formula & symmetry & case & method & remark & result \\
\hline
NH2NH adsorbed on Mo(110) precovered with 2.7 N(CH3)2 per nm² & - & 1.12 nm² cell & RPBE//rev-vdW-DF2 & the same calculation in rev-vdW-DF2 missed its lab check on clean surfaces & ΔE_form (ref. NH3(g) and H2(g)) 0.86 eV; adsorption energy relative to that on the clean surface (positive = destabilized) 0.30 eV \\
the gas-phase dissociation Zr(NHtBu)(OMe)3⁻ → Zr(NHtBu)(OMe)2⁻ + OCH3 & - & - & ωB97M-V//ωB97X-D3(BJ) & not checked against measurements; the ion is at best metastable & ΔE of dissociation at 0 K 4.12 eV \\
2H-AlN & - & complex of a N monovacancy and a Mg atom occupying an Al lattice site, charge -1, spin 1/2, about Cs symmetry, nucleus: N with 3 Al at 1.85 Å and 1 Mg at 2.07 Å, 4.87 Å from the atom with the most spin & r2SCAN on HSE06 geometries & in a test radical the isotropic part was over 25% off the all-electron value & isotropic part of the nitrogen-14 hyperfine tensor 3.64 MHz; nitrogen-14 anisotropic hyperfine parameter (A∥ − a)/2 0.31 MHz \\
Si2CN4 & Aea2 & Ru on C's site & r2SCAN with HSE06 band edges & - & zero-phonon transition energy for electron capture by the q = 0 defect 3.06 eV; Franck-Condon shift dFC for capture of an electron by a center of charge 0 1.61 eV; average phonon energy for electron capture in charge state 0 50 meV; lower bound on the HR factor for electron capture at charge 0 32.1; classical electron capture barrier for charge state 0 0.33 eV; spectral width of the emission at T = 300 K (e⁻ capture, initial q = 0) 0.77 eV \\
amorphous oxide of In and Ga in the atomic ratio 1:2 & - & Ga atom (bonded to 4 O at 1.85 to 1.88 Å), defect-free quenched configuration #8 & r2SCAN with semicore states & such values missed their lab check; a learned potential made the glass & ⁷¹Ga quadrupole coupling constant (C_Q) 13.7 MHz \\
HfZrO4 & Pc & complex of a La atom occupying a Hf lattice site and an Al atom occupying a Zr lattice site, polar orthorhombic phase, Hf and Zr in alternate (001) planes, charge -1, spin 1/2, about C1 symmetry, nucleus: O with 1 O at 2.11 Å, 1 Zr at 2.12 Å and 2 Hf at 2.13 to 2.17 Å, 2.11 Å from the atom with the most spin & PBEsol on HSE06 geometries & this charge is never the stable one & ¹⁷O isotropic hyperfine coupling constant -47.6 MHz; anisotropic ¹⁷O hyperfine coupling constant b (A∥ = a + 2b) -66.2 MHz; oxygen-17 quadrupole coupling constant (QCC) -5.48 MHz; Voronoi atomic spin population ρ 0.412 electrons \\
a-InGaZnO (In:Ga:Zn = 5:1:3) & - & O atom (bonded to 1 In, 1 Ga and 1 Zn; 2.81 Å from the defect) at an O vacancy holding one H (charge +1; as H on metal; the missing O was bonded to 2 In and 2 Zn; nearest metals Zn at 1.9 Å, Zn at 2.0 Å, In at 2.2 Å, In at 2.4 Å and Ga at 3.3 Å) & r2SCAN meta-GGA & not checked against measurements; a learned potential made the glass; without the cell's charged background, about 0.2 eV higher per unit of positive charge; with the core hole its sign may differ & O 1s XPS binding energy shift (initial-state approximation) referenced to the mean of all O sites in the defect-free film 0.41 eV; O 1s binding energy shift without final-state effects, relative to the same atom in the absence of the defect -0.06 eV \\
amorphous oxide of Ga and Zn in the atomic ratio 2:1 & - & O atom (bonded to 2 Ga and 2 Zn; 3.40 Å from the defect) at interstitial H (charge +1; as a hydroxyl; nearest metals Zn at 2.4 Å, Ga at 2.4 Å, Ga at 2.5 Å, Zn at 2.6 Å and Ga at 2.7 Å) & LAK on r2SCAN geometries & such values missed their lab check; a learned potential made the glass & NQCC C_Q for ¹⁷O -2.51 MHz \\